DFT results

(100) VTiO4 surface (No. 119), 3.8 Å film by DFT (LDA) -> calculated Eg 0.00 eV